{"formula": "AsSBr", "sg": "P21/m", "case": "2D sheet, 2 monolayers", "xc": "HSE06+D3", "mean nearest-neighbour distance [Å]": 2.434, "separation of the outermost nuclei along the surface normal [Å]": 10.09, "mean interlayer distance [Å]": 6.493}
{"formula": "4Ha-tantalum(IV) selenide", "case": "As on the Se site (As_Se) (site 3 of 4), 1 out of 24", "xc": "vdW-DF3-opt2", "remark": "doubtful: it includes the strain energy of another functional's geometry", "substitutional energy [eV]": 1.5}
{"formula": "MgLa2Zn (110)", "sg": "Fm-3m", "case": "5.4 Å thick", "xc": "r²SCAN", "density of states N(E) averaged over approximately EF ± 0.2 eV [states/eV per atom]": 1.354}
{"formula": "Ba2ZnAl7", "sg": "P-4m2", "case": "neutral missing Al atom (v_Al) (site 1 of 5), vs. pure elements, 40 atoms/cell", "xc": "r2SCAN+SOC", "remark": "doubtful: it includes the strain energy of another functional's geometry", "formation energy E_f [eV]": 1.5}
{"formula": "FePd5Sb", "sg": "P4/mmm", "case": "Co on the Fe site (Co_Fe), 1 out of 4", "xc": "MACE-MPA-0 (machine-learned potential)", "substitutional energy [eV]": 0.7}
{"formula": "BaBiS2F (100)", "sg": "P4/nmm", "case": "8.4 Å thick", "xc": "r2SCAN+SOC", "VBM depth below vacuum [eV]": 5.2}
{"formula": "AuSn3Sb", "sg": "P21/c", "xc": "HSEsol", "calculated electronic band gap [eV]": 0.0}
{"formula": "Ca4S3 (10-11)", "sg": "R-3m", "case": "3.4 Å thick", "xc": "DFT-LDA", "density of states N(E) averaged over approximately EF ± 0.2 eV [states/eV per atom]": 0.499}
{"formula": "Fr5AuBr4", "sg": "Fmmm", "xc": "r2SCAN0", "calculated largest eigenvalue gap in the neighborhood of the Fermi level [eV]": 3.888, "calculated HOMO-LUMO gap [eV]": 3.888}
{"formula": "Cs2OsO2F4", "sg": "C2/m", "xc": "r²SCAN", "lattice parameter a [Å]": 10.67, "lattice parameter b [Å]": 6.365, "c-axis lattice parameter [Å]": 4.986}
{"formula": "Pd2NiZn", "sg": "Fm-3m", "case": "Pt substituting for Pd, 1 in 16", "xc": "PET-OMat-S (machine-learned potential)", "substitutional energy [eV]": -0.1}
{"formula": "TiCu2Al4 (11-20)", "sg": "R3m", "case": "4.2 Å thick", "xc": "HSE", "density of states N(E) averaged over approximately EF ± 0.2 eV [states/eV per atom]": 0.452}
{"formula": "KTl", "sg": "Cmce", "case": "neutral missing K atom (v_K) (next to 4 K and 6 Tl), simulation box of 24 atoms", "xc": "r²SCAN", "calculated HOMO-LUMO gap [eV]": 0.000}
{"formula": "L21 ZrFe2Si", "xc": "r2SCAN+rVV10", "calculated largest eigenvalue gap in the neighborhood of the Fermi level [eV]": 0.788, "calculated HOMO-LUMO gap [eV]": 0.788}
{"formula": "Y6AsSe5 (010)", "sg": "C2/m", "case": "12.1 Å thick", "xc": "HSE", "density of states N(E) averaged over approximately EF ± 0.2 eV [states/eV per atom]": 0.371}
{"formula": "CaAu2In", "sg": "Fm-3m", "xc": "optB88-vdW", "density of states N(E) averaged over approximately EF ± 0.4 eV [states/eV per atom]": 0.360}
{"formula": "Ti6Co7Al16", "sg": "Fm-3m", "case": "W substituting for Ti, 1 in 6", "xc": "HSE", "substitutional energy [eV]": 0.3}
{"formula": "indium(II) selenide (InSe)", "sg": "Cm", "xc": "vdW-DF2", "G_VRH [GPa]": 10.50, "VRH-averaged elastic modulus E [GPa]": 27.00, "νH": 0.286}
{"formula": "BaSrMgAs2 (100)", "sg": "Cmc21", "case": "9.0 Å thick", "xc": "PET-OMAD-S (machine-learned potential)", "surface energy σ [J m⁻²]": 0.8}
{"formula": "MgCuP", "sg": "F-43m", "xc": "r²SCAN", "calculated smallest valence-to-conduction band gap at the same k-point [eV]": 1.288}
{"formula": "2H-niobium(IV) sulfide", "case": "Ge on the S site (Ge_S), 1 out of 16", "xc": "rev-vdW-DF2", "remark": "doubtful: it includes the strain energy of another functional's geometry", "substitutional energy [eV]": 2.3}
{"formula": "BaMgAsF", "case": "slab cut parallel to the (100) plane, slab thickness of about 11 Å, indexed in the ordered cell, As atoms nearest the surface replaced with Sb", "xc": "r²SCAN", "E_vac − E_CBM [eV]": 2.6}
{"formula": "calcium metagermanate perovskite", "sg": "Pnma", "case": "Se on the O site (Se_O) (4-fold site), 1 out of 24", "xc": "MACE-MPA-0 (machine-learned potential)", "substitutional energy [eV]": 5.7}
{"formula": "BaGdO3 (10-10)", "sg": "R-3c", "case": "5.3 Å thick", "xc": "HSE12s", "calculated electronic band gap [eV]": 2.0}
{"formula": "ZnTe2V2O10", "sg": "P-1", "xc": "r²SCAN", "lattice parameter a [Å]": 4.814, "lattice parameter b [Å]": 6.381, "c-axis lattice parameter [Å]": 6.543}
{"formula": "InBiO4", "sg": "Cmmm", "xc": "HSE", "calculated smallest valence-to-conduction band gap at the same k-point [eV]": 0.738, "hole effective mass (harmonic mean over directions) [mₑ]": 1.511}
{"formula": "MgCd2Zn3O6", "sg": "Pm", "case": "In on the Cd site (In_Cd) (site 1 of 2), 1 out of 4", "xc": "HSE", "calculated largest eigenvalue gap in the neighborhood of the Fermi level [eV]": 1.603, "calculated HOMO-LUMO gap [eV]": 0.000}
{"formula": "Mg6MnGa2", "sg": "P-62m", "case": "(10-10) surface, 20.8 Å film", "xc": "HSE", "remark": "not the ground state", "density of states N(E) averaged over approximately EF ± 0.2 eV [states/eV per atom]": 0.392, "spin polarization near the Fermi level [%]": -13.80, "largest atomic spin magnetic moment [μ_B]": 4.480}
{"formula": "Sc3NiZn2 (010)", "sg": "Cmmm", "case": "13.7 Å thick", "xc": "DFT-LDA", "remark": "doubtful", "density of states N(E) averaged over approximately EF ± 0.2 eV [states/eV per atom]": 0.819}
{"formula": "fergusonite yttrium orthoniobate", "sg": "C2/c", "case": "Te on the Nb site (Te_Nb), 1 out of 8", "xc": "GGA-PBEsol", "substitutional energy [eV]": 7.0}
{"formula": "BaPb2Sc4O9", "sg": "R-3m", "xc": "HSE", "remark": "doubtful: the cell and its end members may not have kept one structure", "ΔE_mix vs. R-3m Ba3Sc4O9 and R-3m Pb3Sc4O9 [meV atom⁻¹]": -32.55}
{"formula": "Ba2ScPd4Sn3", "sg": "P-4m2", "case": "neutral missing Pd atom (v_Pd) (site 3 of 3), vs. pure elements, 30 atoms/cell", "xc": "PET-OMat-S (machine-learned potential)", "formation energy E_f [eV]": 1.7}